Within r²SCAN+rVV10, an adsorbed antimony cluster of 4 atoms on graphene (energetically best mounded or standing shape) is found to have a shortest Sb-Sb distance in the cluster of 2.82 Å, a min. distance to a surface carbon atom of 3.60 Å, an overall charge state of the cluster from Bader charge analysis of 0.04 e, a μ_spin(cluster), Hirshfeld of 0.0 Bohr magnetons and an adhesion energy relative to the free cluster frozen in its supported geometry (positive = bound) of 0.50 eV.